First-principles data

Crystal & Space group & Case & Theory & Mean outward NN displacement Δr around the defect [angstrom] & Largest host-atom relaxation distance [angstrom] \\
\hline
IrCu5Al6 & Pmmm & neutral Cu vacancy (next to 8 Al, 5 Cu and 1 Ir), 24-atom cell & DFT-r2SCAN & -0.045 & 0.164 \\
C15 HfV2 & Fd-3m & neutral Hf-on-V antisite, 24-atom cell & DFT-r2SCAN & 0.186 & 0.208 \\
Al$_2$GaP$_2$As & Imm2 & neutral Al-on-Ga antisite, periodic cell with 30 atoms & DFT-PBEsol & 0.004 & 0.007 \\
K4CdP2 & R-3m & neutral K vacancy (9-fold site), 28-atom cell & DFT-r2SCAN & -0.080 & 0.371 \\